DFT results

At the r2SCAN+U level, triclinic HMo₂O₄ (space group #1) shows a density of 5.81 g/cm³ and an energy above competing phases of 37 meV/atom. According to r²SCAN, Y6O8(O2) (space group P21/m) has a density of 5.39 g/cm³, an energy above competing phases of 43 meV/atom and a cohesive energy of 6.91 eV/atom. According to r2SCAN+U, hexagonal BCoMnO₅ (space group #186) has a density of 4.55 g/cm³ and an energy above competing phases of 250 meV/atom. At the r²SCAN level, BaMn3FeF11 (space group R3) shows a density of 4.17 g/cm³, an energy above competing phases of 113 meV/atom and a cohesive energy of 4.61 eV/atom. At the r²SCAN level, rhombohedral C₃NZr₄ (space group #166) shows a density of 6.70 g/cm³, an energy above competing phases of 7 meV/atom, a cohesive energy of 7.58 eV/atom and a states at Fermi level of 0.14 per eV per atom. At the r²SCAN level, ZrSnGe2 (space group Cmcm) shows a density of 7.19 g/cm³, an energy above competing phases of 72 meV/atom, a cohesive energy of 4.57 eV/atom and a states at Fermi level of 0.31 per eV per atom. According to r2SCAN+rVV10, monoclinic In₃S₆Sc (space group #15) has a density of 4.14 g/cm³, an energy above competing phases of 27 meV/atom and a cohesive energy of 4.17 eV/atom. At the r2SCAN+rVV10 level, Sr3GeBr2 (space group Immm) shows a density of 4.12 g/cm³, an energy above competing phases of -11 meV/atom and a cohesive energy of 3.70 eV/atom.